DFT results

Calculations on the gas-phase dissociative ionization e⁻ + B(vinyl)Cl2 → BCl2 + C2H3⁺ + 2 e⁻ with B2GP-PLYP-D3(BJ)//ωB97X-D3(BJ) (remark: not checked against measurements) yield a thermodynamic threshold energy at 0 K of 13.54 eV.

Calculations on the reaction Ru(EtCp)2 → Ru(EtCp)* + EtCp* (Ru(EtCp)2 = bis(ethylcyclopentadienyl)ruthenium) on hydroxylated m-ZrO2(-111), bridging OH coverage 4.5 nm⁻² (1.33 nm² of surface per supercell) with r2SCAN+rVV10 (remark: this method missed its lab check on barriers; the saddle may be that of another motion) yield a ΔE‡ (from the adsorbed state) of 2.46 eV and an ETS relative to the separated reactants of 1.37 eV.

With RPBE-D3//r2SCAN+rVV10, we obtain for CF2 on bare h-La2O3(0001) (coverage 0.83 per nm², reacted: split into CO (with O from the surface, on La) and 2 × F (on La), 2 C-F bonds opened) (remark: not checked against measurements; other products may be lower) an E_ads for reactive adsorption from the gas phase (negative if exothermic) of -4.10 eV.

With r2SCAN+rVV10, we obtain for the etch step CH3F(g) → CH3 (on 3 Mo) + F (on 3 Mo) (CH3F breaking its C-F bond) on bare Mo(110) (1.12 nm² cell) a r(F-C) at the TS, bond broken of 1.81 Å and a lower bound for the TS imaginary mode (magnitude) of 540 cm^-1.

Calculations on an O atom (bonded to 2 In and 1 Ga; 3.57 Å from the defect) at interstitial H (charge -1; as a hydroxyl; nearest metals Ga at 2.5 Å, In at 2.8 Å, Zn at 2.8 Å, Zn at 3.2 Å and Ga at 3.3 Å) in amorphous In-Ga-Zn-O (In:Ga:Zn = 3:1:2) with LAK on r2SCAN geometries (remark: such values missed their lab check; a learned potential made the glass; it may ionize in a larger cell; metals trap two of the electrons, and in HSE06 such forms are almost never as stable as charge +1) yield a ¹⁷O quadrupolar coupling constant C_Q of 3.60 MHz.

Calculations on the gas-phase dissociation ZnMe(CF3) → Zn(CF3) + CH3 with CCSD(T)//ωB97X-D3(BJ) (remark: not checked against measurements) yield a 0 K bond dissociation energy of 3.26 eV.

With ωB97M-V//r2SCAN+rVV10, we obtain for the reaction N-H* + SiMe3(NMe2) → N-SiMe3* + HNMe2 (first ligand exchange) on aminated monoclinic HfO2(001), with 3.8 bridging NH2 and 3.8 bridging OH per nm² (slab model with a 1.06 nm² lateral cell) (remark: not checked against measurements) a precursor-state adsorption energy before reaction (negative = bound) of -0.78 eV, a ΔE_rxn from the separated reactants to the separated products of -0.34 eV, an energy of reaction from isolated reactants to adsorbed products, before any product desorbs of -0.77 eV and an energy of desorption of the gaseous product of 0.43 eV.

Calculations on monoclinic (P21/c) ZrO2 with N on 1.56% of the anion sites and F on 1.56% of the anion sites (fully relaxed Zr32O62NF supercell) with HSE06 (remark: not checked against measurements) yield a shortest pseudocubic lattice parameter of 5.158 Å, an intermediate pseudocubic lattice parameter of 5.197 Å and a max(apc, bpc, cpc) of 5.327 Å.

Calculations on an O atom (bonded to 2 Si at 1.61 to 1.67 Å with an angle of 134°; 3.0 Å from the defect's centre; 1.4 Å into the amorphous SiO2 from the interface) at a Si dangling bond (backed by two Si and one Ge, a centre of the Pb family) with B in place of the Si (charge -1; spin moment 1 μB; 1.1 Å into the Si0.5Ge0.5 from the interface) in a stack of Si0.5Ge0.5(001)/SiO2 heterostructure with the Si0.5Ge0.5 epitaxially strained to Si with r2SCAN ΔSCF on HSE06 geometries (remark: atoms' shifts narrowly missed their lab check; one small model of the interface; the alloy is an ordered stand-in; the mean of any spin-split line) yield an EB(O 1s, with defect) − EB(O 1s, same atom without defect) of -0.56 eV.

With HSE06-D3(BJ)//r2SCAN+rVV10, we obtain for the reaction SiCl3* + H* → SiCl2* + HCl(g) (elimination from an adsorbed fragment; the group's Cl leaves with the other site's H, and its Si atom bonds to that site) at two bonded surface atoms (Ge-SiCl3 and Ge-H) on Si(110) with all other surface sites terminated by H (simulation box cross-sectional area: 1.25 nm2) (remark: its k-points omit Γ, so the gap may be too wide) a calculated thin-slab band gap with surface states for the starting surface of 2.49 eV, a slab HOMO energy vs. vacuum before reaction of -5.88 eV, a lowest unoccupied eigenvalue of the slab prior to the step (E_vac = 0) of -3.40 eV, a calculated E_gap (thin slab, incl. surface states, after reaction, any gas product removed) of 2.23 eV, a highest occupied orbital energy E_HOMO of the reacted slab (vacuum level at zero, any gaseous product desorbed) of -5.63 eV and an E_LUMO of the reacted slab vs. vacuum (any gas-phase product removed) of -3.40 eV.

Calculations on an F atom (in F5Mo; bonded to Mo) of the adsorbed product of the step O-H* + MoF6 → O-MoF5* + HF on hydroxylated α-Al2O3(0001), with 15.3 bridging OH per nm² (coverage 0.73 per nm²) with r2SCAN ΔSCF on r2SCAN+rVV10 geometries (remark: not checked against measurements; the product may have lower forms) yield a ΔBE_initial(F 1s) vs. F bonded to Mo in MoF6(g) of -3.25 eV.

Calculations on the aqueous cleavage of the Si-O bond of Si(OSiH3)(OH)2-OSiH3 (a cluster model of SiO2) by water (helped by NH4⁺) (3 further explicit waters, etchant at 1 mol/L, an alternative to the lowest path found, associative path) with ωB97M-V/C-PCM//B3LYP-D4 (remark: this method missed its lab check) yield a Gibbs free energy barrier at 25 °C (largest rise from the reactants or any preceding minimum) of 107.6 kJ mol⁻¹.